Simulation summary

With r²SCAN, we obtain for Ca4HoO(BO3)3 in Cm (remark: signs depend on the cell's orientation) a second harmonic generation (SHG) coefficient d12 of 1.79 pm/V, a second harmonic generation (SHG) coefficient d32 of 1.13 pm/V, a second harmonic generation (SHG) coefficient d13 of -0.87 pm/V, a second harmonic generation (SHG) coefficient d11 of -0.68 pm/V, a second harmonic generation (SHG) coefficient d33 of -0.64 pm/V and a second harmonic generation (SHG) coefficient d31 of -0.59 pm/V.
Calculations on La3AsS6 in Cmc21 with r²SCAN (remark: signs depend on the cell's orientation) yield a second harmonic generation (SHG) coefficient d33 of -66.5 pm/V, a second harmonic generation (SHG) coefficient d32 of -4.98 pm/V and a second harmonic generation (SHG) coefficient d31 of 3.38 pm/V.
With r²SCAN, we obtain for α-Bi2O2(SeO3) (remark: signs depend on the cell's orientation) a second harmonic generation (SHG) coefficient d32 of 1.66 pm/V, a second harmonic generation (SHG) coefficient d31 of -0.99 pm/V and a second harmonic generation (SHG) coefficient d33 of 0.87 pm/V.
Calculations on La4Cu4O4SeS3 in P4mm with r²SCAN (remark: signs depend on the cell's orientation) yield a second harmonic generation (SHG) coefficient d31 of -0.53 pm/V and a second harmonic generation (SHG) coefficient d33 of -0.29 pm/V.
With r²SCAN, we obtain for CaSiTeO6 in P312 (remark: signs depend on the cell's orientation) a second harmonic generation (SHG) coefficient d22 of -3.12 pm/V.
Calculations on Hf2(PO4)2(SO4) in Cc with r²SCAN (remark: signs depend on the cell's orientation) yield a second harmonic generation (SHG) coefficient d32 of 0.43 pm/V, a second harmonic generation (SHG) coefficient d31 of -0.40 pm/V, a second harmonic generation (SHG) coefficient d11 of -0.24 pm/V, a second harmonic generation (SHG) coefficient d13 of 0.18 pm/V, a second harmonic generation (SHG) coefficient d12 of -0.09 pm/V and a second harmonic generation (SHG) coefficient d33 of 0.00 pm/V.
Calculations on stillwellite-type PrGeBO5 in P31 with r²SCAN (remark: signs depend on the cell's orientation) yield a second harmonic generation (SHG) coefficient d11 of 1.01 pm/V, a second harmonic generation (SHG) coefficient d33 of -1.01 pm/V, a second harmonic generation (SHG) coefficient d31 of 0.61 pm/V and a second harmonic generation (SHG) coefficient d22 of 0.58 pm/V.
Calculations on KLaGeSe4 in P21 with r²SCAN (remark: signs depend on the cell's orientation) yield a second harmonic generation (SHG) coefficient d22 of 20.3 pm/V, a second harmonic generation (SHG) coefficient d16 of -4.77 pm/V, a second harmonic generation (SHG) coefficient d23 of -3.98 pm/V and a second harmonic generation (SHG) coefficient d14 of -0.25 pm/V.
Calculations on MgZn2Te3 in Cc with r²SCAN (remark: signs depend on the cell's orientation) yield a second harmonic generation (SHG) coefficient d33 of -40.3 pm/V, a second harmonic generation (SHG) coefficient d12 of -26.9 pm/V, a second harmonic generation (SHG) coefficient d11 of 26.9 pm/V, a second harmonic generation (SHG) coefficient d32 of 19.4 pm/V, a second harmonic generation (SHG) coefficient d31 of 18.7 pm/V and a second harmonic generation (SHG) coefficient d13 of -0.17 pm/V.
Calculations on BaCuPS4 in I-4 with r²SCAN (remark: signs depend on the cell's orientation) yield a second harmonic generation (SHG) coefficient d31 of -35.8 pm/V and a second harmonic generation (SHG) coefficient d14 of -18.5 pm/V.
Calculations on monoclinic Cu2SiS3 in Cc with r²SCAN (remark: signs depend on the cell's orientation) yield a second harmonic generation (SHG) coefficient d33 of -97.2 pm/V, a second harmonic generation (SHG) coefficient d11 of -59.8 pm/V, a second harmonic generation (SHG) coefficient d32 of -31.0 pm/V, a second harmonic generation (SHG) coefficient d13 of 20.3 pm/V, a second harmonic generation (SHG) coefficient d31 of -11.7 pm/V and a second harmonic generation (SHG) coefficient d12 of -4.97 pm/V.
Calculations on CaWON2 in P1 with r²SCAN (remark: signs depend on the cell's orientation) yield a second harmonic generation (SHG) coefficient d33 of 98.7 pm/V, a second harmonic generation (SHG) coefficient d31 of 58.4 pm/V, a second harmonic generation (SHG) coefficient d22 of -42.4 pm/V, a second harmonic generation (SHG) coefficient d32 of 24.2 pm/V, a second harmonic generation (SHG) coefficient d11 of 15.2 pm/V and a second harmonic generation (SHG) coefficient d23 of -12.4 pm/V.